First-principles data

CaAuBi$_2$ (I4/mmm, tetragonal)
functional: DFT-r2SCAN
volume: 27 Å³/atom

Pd$_5$AuIn$_6$ (P2/m, monoclinic), $\mathrm{C_{i}}^{0}$, 24-atom simulation cell
functional: DFT-r2SCAN
largest shift of a host atom: 0.504 Å

YAsSe (Pnma, orthorhombic), (010) surface, slab thickness = 3.9 Å
functional: WC
electron affinity: 5.0 eV

WC-type NbN (P$\bar{6}$m2, hexagonal)
functional: SOGGA
density of states within about 0.4 eV of the Fermi level: 0.154 states/eV per atom

FeGeOSe (Pca21), sheet, 2 layers
functional: vdW-DF-cx
remark: not the ground state; doubtful: the cells may differ in a second way, such as a distortion that only some of them made, so their differences needn't come from the stated change
work function: 4.5 eV

NbVB (I4/mmm), (100) surface, 4.9 Å film
functional: DFT-PBEsol
surface energy: 3.5 J/m2

Au2Sb (P63/mmc), (11-20) surface, 8.3 Å film
functional: DFT-PBEsol
remark: doubtful
density of states within about 0.2 eV of the Fermi level: 0.489 states/eV per atom

Ag$_3$Te (P6$_3$/mmc, hexagonal), (10$\bar{1}$1) surface, slab thickness = 10.6 Å
functional: WC
remark: doubtful: it includes the strain energy of another functional's geometry
surface energy: 0.3 J/m2